First-principles data

- Sr2HfO4 (P42/ncm): HSE06 on r²SCAN+rVV10 geometries calculated band gap Eg 5.43 eV
- B2 PdBe, DFT-r2SCAN optimised crystal structure: r²SCAN + SOC (remark: the lattice has imaginary phonons at 295 K in one or more functionals) ballistic conductance per unit area across the (001) plane 0.922 ×10¹⁵ S/m², ballistic conductance per unit area across the (110) plane 0.918 ×10¹⁵ S/m², ballistic conductance per unit area across the (111) plane 0.955 ×10¹⁵ S/m²